Calculated properties

With r2SCAN meta-GGA, we obtain for a tetragonal CdZn4S5(312) slab (#82) a γ_surf of 0.53 J/m².

With r²SCAN+rVV10, we obtain for the (121) surface of AgBi3 (Imm2) a γ_surf of 0.47 J/m².

Calculations on a cubic ZrCoBi(331) slab (#216) (spin polarization neglected) with r2SCAN meta-GGA (remark: may be polar) yield a γ_surf of 1.74 J/m².

With r2SCAN meta-GGA, we obtain for a cubic SmCu4Ag(111) slab (#216) a γ_surf of 1.43 J/m².

With r²SCAN+U, we obtain for a tetragonal WMo2O6(110) slab (#136) a γ_surf of 1.42 J/m².

Calculations on the (012) surface of W2Si (Fddd) with r2SCAN meta-GGA yield a γ_surf of 2.80 J/m².

With r²SCAN+rVV10, we obtain for a cubic CaIn(110) slab (#221) a γ_surf of 0.81 J/m².

Calculations on a trigonal Ta2Be3(02-23) slab (#164) with r2SCAN meta-GGA yield a γ_surf of 2.65 J/m².

With r2SCAN meta-GGA, we obtain for a rhombohedral Sr3GeN3(2-1-13) slab (#148) a γ_surf of 0.86 J/m².

With DFT (PBEsol), we obtain for a cubic Mo3Ir(321) slab (#223) a γ_surf of 3.19 J/m².

With r²SCAN+rVV10, we obtain for a cubic Ta3Al(100) slab (#223) a γ_surf of 2.75 J/m².

With r2SCAN meta-GGA, we obtain for an arsenopyrite-type IrN2(001) slab a γ_surf of 1.78 J/m².